Calculated properties

## tetragonal Zr<sub>3</sub>Mg<sub>5</sub> in #139, -4.5% biaxial strain in the (001) plane
EAM (force field) results
V/N: 20.5 Å³/atom

## BaCaAl4Se4Te4 in C222, +1.5% uniaxial strain along [010], other dimensions held
r²SCAN results
computed minimum direct band gap: 2.860 eV